| compound | space group | theory | result |
|---|---|---|---|
| tetragonal Mg4NiRh | I422 | r2SCAN meta-GGA | Ni 3d PDOS at EF (states/eV/Ni atom) 0.45; Rh 4d PDOS at EF (states/eV/Rh atom) 0.30 |
| TlTiSnCl6 | C2/c | r2SCAN+U+rVV10 | Ti magnetic moment 0.83 μ_B |
| monoclinic Li2ScAsSe4 | P2/m | r2SCAN meta-GGA | ⟨V_Bader⟩(Li) 3.9 Å3; ⟨V_Bader⟩(Sc) 10.7 Å3; ⟨V_Bader⟩(As) 16.8 Å3; ⟨V_Bader⟩(Se) 32.5 Å3 |
| orthorhombic KPtPaS3 | Cmcm | r2SCAN meta-GGA | DOS-weighted average of E − E_VBM over occupied Pa 5f states -1.86 eV; per-atom electron population of the occupied S(3p) states 4.5; DOS-weighted average of E − E_VBM over occupied S 3p states -3.84 eV |